Computed values

La3SnC [Pm-3m] / r2SCAN+rVV10 / net magnetic moment 0.00 μB per atom
rhombohedral magnesium indium selenide [No. 166] / HSE06+D3 / net magnetic moment 0.00 μB per atom
Na5Ba2Sb3 [I4/mmm] / r2SCAN meta-GGA / net magnetic moment 0.00 μB per atom
tetragonal O2Sm2Te [No. 139] / r2SCAN meta-GGA (remark: 4f moments left out) / net magnetic moment 0.00 μB per atom
orthorhombic lithium metagermanate [No. 36] / r2SCAN meta-GGA / net magnetic moment 0.00 μB per atom
tetragonal BaLuPt [No. 129] / r2SCAN+rVV10 / net magnetic moment 0.00 μB per atom
Y2Ru5B4 [Fmmm] / r2SCAN meta-GGA / net magnetic moment 0.00 μB per atom
tetragonal GaO2Rb [No. 122] / r2SCAN meta-GGA / net magnetic moment 0.00 μB per atom
Sr2CuO2Cl [R-3m] / r2SCAN+rVV10 / net magnetic moment 0.00 μB per atom
monoclinic O6ReV [No. 5] / r2SCAN+rVV10 / net magnetic moment 0.00 μB per atom
TlMnSbO5 [P1] / r2SCAN+U / net magnetic moment 0.00 μB per atom
hcp rhenium [No. 194] / DFT (PBE) / net magnetic moment 0.00 μB per atom